DFT-HSE06 predicts that a defect pair of antisite Si on the C sublattice and a vanadium-for-Si substitution in 4H-SiC (4H polytype, charge -1, spin 1, on the quasi-cubic site of C and the quasi-cubic site of Si, about C3v symmetry, nucleus: C with 4 Si at 1.87 to 1.89 Å, 3.99 Å from the atom with the most spin, mean of 6 alike) has a principal ¹³C hyperfine value (smallest in size) of 3.40 MHz, a principal ¹³C hyperfine value (middle in size) of 3.59 MHz, a principal ¹³C hyperfine value (largest in size) of 5.01 MHz and a core-polarization part of the isotropic ¹³C hyperfine coupling of -0.25 MHz.